Calculated properties

At the harmonic transition-state theory on rev-vdW-DF2 level, the reaction Ta(CH3)3Cl2* → Ta(CH3)2Cl2* + CH3* on Al-terminated Al3Ta(110) precovered with 17.2 H per nm² (1.4 nm² cell) (remark: this method missed its lab check on clean surfaces' barriers; the surface itself rearranges; the layer rearranges into a higher form than its reference, and a lower one may exist; the search may have missed a lower arrangement of the layer; may include a further rebuilding of the surface; only an estimate, as no saddle converged; may be too fast, as any rise to the separated fragments isn't counted; DFT didn't follow the whole path) shows a base-10 logarithm of the forward reaction rate constant in s⁻¹ at 200 °C of 2.0, a base-10 logarithm of the forward reaction rate constant in s⁻¹ at 300 °C of 3.8 and a base-10 logarithm of the forward reaction rate constant in s⁻¹ at 400 °C of 5.1.
At the harmonic transition-state theory on optB88-vdW//rev-vdW-DF2 level, the reaction SiH₃Cl* → SiH₂Cl* + H* on Si-terminated NiSi₂(111) precovered with 7.8 CO per nm² (simulation cell of 1.15 nm² in the surface plane) (remark: the same calculation in rev-vdW-DF2 missed its lab check on clean surfaces' barriers; the surface itself rearranges; the layer rearranges into a lower form than its reference; an adsorbed state may be short-lived; the layer has a lower arrangement that the search missed; counts from the reactant's rearranged layer; the layer is metastable) shows a base-10 logarithm of the forward reaction rate constant in s⁻¹ at 200 °C of 1.0, a base-10 logarithm of the forward reaction rate constant in s⁻¹ at 300 °C of 2.9 and a base-10 logarithm of the forward reaction rate constant in s⁻¹ at 400 °C of 4.3.
According to harmonic transition-state theory on rev-vdW-DF2, the reaction CH3C(CH)NH2* → CH2C(CH)NH2* + H* on Al/Cu-terminated θ-CuAl2(101) (remark: this method missed its lab check on barriers) has a base-10 logarithm of the forward reaction rate constant in s⁻¹ at 200 °C of 1.7, a base-10 logarithm of the forward reaction rate constant in s⁻¹ at 300 °C of 3.6 and a base-10 logarithm of the forward reaction rate constant in s⁻¹ at 400 °C of 4.9.
According to harmonic transition-state theory on optB88-vdW//rev-vdW-DF2, the reaction Hf(NH3)Cl2* → Hf(HCl)(NH2)Cl* on Hf/N-terminated HfN(100) (remark: the same calculation in rev-vdW-DF2 missed its lab check on barriers; only an estimate, as no saddle converged) has a base-10 logarithm of the forward reaction rate constant in s⁻¹ at 200 °C of -3.0, a base-10 logarithm of the forward reaction rate constant in s⁻¹ at 300 °C of -0.2, a base-10 logarithm of the forward reaction rate constant in s⁻¹ at 400 °C of 1.8 and a 300 °C reverse rate constant, log10(k/s⁻¹) of 12.3.
At the harmonic transition-state theory on rev-vdW-DF2 level, CH₃CH(CH₃)OH* dissociation to CH₃CH(CH₂)OH* and H* on the Ir(111) surface at a Cp precoverage of 1.9 nm⁻² (simulation cell of 1.61 nm² in the surface plane) (remark: this method missed its lab check on clean surfaces' barriers; the layer has a lower arrangement that the search missed; may be too fast, as any rise to the separated fragments isn't counted) shows a base-10 logarithm of the forward reaction rate constant in s⁻¹ at 200 °C of 4.9, a base-10 logarithm of the forward reaction rate constant in s⁻¹ at 300 °C of 6.2, a base-10 logarithm of the forward reaction rate constant in s⁻¹ at 400 °C of 7.0 and a log10(reaction probability per collision from the gas) at 300 °C, site blocking by the layer ignored of -4.8.
According to harmonic transition-state theory on RPBE//rev-vdW-DF2, SiH₃I* → SiH₃* + I* on the Ni/Si-terminated NiSi(010) surface (lattice parameters b < a < c) (remark: it probably has a faster way to split) has a base-10 logarithm of the forward reaction rate constant in s⁻¹ at 200 °C of 12.1, a base-10 logarithm of the forward reaction rate constant in s⁻¹ at 300 °C of 12.2, a base-10 logarithm of the forward reaction rate constant in s⁻¹ at 400 °C of 12.3 and a log10 of the reaction probability per incident gas molecule at 300 °C of -2.6.
According to harmonic transition-state theory on rev-vdW-DF2, the reaction TiCpCl3* → TiCl3* + (Cp)* on Si-terminated C54-TiSi2(111) precovered with 7.3 CH3 per nm² (1.36 nm² cell) (remark: this method missed its lab check on clean surfaces' barriers; the surface itself rearranges; the layer rearranges into a lower form than its reference; counts from the reactant's rearranged layer; the top may be too high, as its layer is in a higher form than the reactant's; may include a further rebuilding of the surface; only an estimate, as no saddle converged; may be too fast, as any rise to the separated fragments isn't counted) has a base-10 logarithm of the forward reaction rate constant in s⁻¹ at 200 °C of -17.0, a base-10 logarithm of the forward reaction rate constant in s⁻¹ at 300 °C of -11.4 and a base-10 logarithm of the forward reaction rate constant in s⁻¹ at 400 °C of -7.5.
At the harmonic transition-state theory on optB88-vdW//rev-vdW-DF2 level, CH₂C(CH)O(ads) → CH₂C(C)O(ads) + H(ads) on RuAl(110) with mixed Al/Ru termination (remark: the same calculation in rev-vdW-DF2 missed its lab check on barriers) shows a base-10 logarithm of the forward reaction rate constant in s⁻¹ at 200 °C of 5.7, a base-10 logarithm of the forward reaction rate constant in s⁻¹ at 300 °C of 7.0, a base-10 logarithm of the forward reaction rate constant in s⁻¹ at 400 °C of 8.0 and a log10 of the reverse reaction rate per site in s⁻¹ at unit coverages and 300 °C of 6.4.